Calculated properties

According to DFT-PBE, the rutile GeO2 (110) surface (space group #136) (film thickness 12.5 Å) (remark: doubtful: it includes the strain energy of another functional's geometry) has a surface energy of 0.80 J/m2.
According to CHGNet 0.3.0 (machine-learned potential), the CuAu-type NiPt (101) surface (film thickness 4.3 Å) has a surface energy of 1.33 J/m2.
At the DFT-PBE level, the HfTi5N6 (100) surface (space group #12) (film thickness 9.0 Å) (remark: doubtful: it includes the strain energy of another functional's geometry) shows a surface energy of 2.76 J/m2.
According to DFT-PBE, the (110) face of clausthalite (PbSe) (film thickness 6.6 Å) has a surface energy of 0.51 J/m2.
According to DFT-PBEsol, the (110) surface of MgO (space group Fm-3m) (10.4 Å film) (remark: doubtful: it includes the strain energy of another functional's geometry) has a surface energy of 2.36 J/m2. In experiments on MgO (Fm-3m), the surface energy is 1.2 J/m² (single crystal, solid-vapour).
According to DFT-r2SCAN, the (110) surface of Si2N2O (space group Cmc21) (9.4 Å film) has a surface energy of 2.03 J/m2.
At the WC level, the (001) surface of Nb (space group Im-3m) (4.9 Å film) (remark: doubtful: it includes the strain energy of another functional's geometry) shows a surface energy of 2.46 J/m2. When Nb (Im-3m) is measured, the mean surface energy is 2.1 J/m² (high temperature, printed temperature unit doubtful).
At the DFT-PBE level, the Al3P2As (010) surface (space group #44) (film thickness 11.8 Å) shows a surface energy of 0.88 J/m2.
According to DFT-PBE, the ordered Ge0.5Si0.5O2 (010) surface (space group #18) (film thickness 4.7 Å) has a surface energy of 0.41 J/m2.
According to DFT-PBEsol, the (001) surface of Ba2HfO4 (space group I4/mmm) (6.8 Å film) (remark: doubtful: it includes the strain energy of another functional's geometry) has a surface energy of 0.59 J/m2.
At the PET-OMAD-S (machine-learned potential) level, the Nb2CN (001) surface (space group #59) (film thickness 6.3 Å) shows a surface energy of 1.97 J/m2.
At the DFT-r2SCAN level, the CaLiAs (10-10) surface (space group #189) (film thickness 6.2 Å) (remark: doubtful: it includes the strain energy of another functional's geometry) shows a surface energy of 1.02 J/m2.
At the PBEsol+D3(BJ) level, the Al2GaP2As (11-20) surface (space group #156) (film thickness 7.8 Å) (remark: doubtful: it includes the strain energy of another functional's geometry) shows a surface energy of 1.16 J/m2.
At the DFT (LDA) level, the PbCdTe2 (11-20) surface (space group #166) (film thickness 6.5 Å) shows a surface energy of 0.52 J/m2.
According to PW91, the ramsdellite MnO2 (001) surface (film thickness 7.0 Å) (remark: not the ground state; doubtful: it includes the strain energy of another functional's geometry) has a surface energy of 0.73 J/m2.
At the DFT-PBE level, the w-BN (11-20) surface (film thickness 7.6 Å) shows a surface energy of 2.17 J/m2.
According to DFT (LDA), the Ir3Rh (100) surface (space group #139) (film thickness 5.7 Å) (remark: doubtful: it includes the strain energy of another functional's geometry) has a surface energy of 3.38 J/m2.
At the RPBE level, the (0001) surface of C40 VSi2 (space group P6222) (10.6 Å film) (remark: doubtful: it includes the strain energy of another functional's geometry) shows a surface energy of 1.98 J/m2.
According to MACE-MPA-0 (machine-learned potential), the NiIn4 (110) surface (space group #68) (film thickness 5.6 Å) has a surface energy of 0.43 J/m2.
According to DFT-r2SCAN, the MgZnPI (11-20) surface (space group #156) (film thickness 8.5 Å) (remark: doubtful: it includes the strain energy of another functional's geometry) has a surface energy of 0.35 J/m2.
At the r2SCAN+rVV10 level, the MoPt2 (001) surface (space group #71) (film thickness 8.3 Å) (remark: doubtful: it includes the strain energy of another functional's geometry) shows a surface energy of 2.82 J/m2.
According to DFT-r2SCAN, the Cu2TlTe2 (101) surface (space group #139) (film thickness 7.8 Å) (remark: doubtful: it includes the strain energy of another functional's geometry) has a surface energy of 0.25 J/m2.
According to PBE+D3, the InGaAl2Sb4 (010) surface (space group #8) (film thickness 4.4 Å) (remark: doubtful: it includes the strain energy of another functional's geometry) has a surface energy of 0.55 J/m2.
At the MACE-MPA-0 (machine-learned potential) level, the rutile HfO2 (001) surface (film thickness 9.6 Å) shows a surface energy of 1.77 J/m2.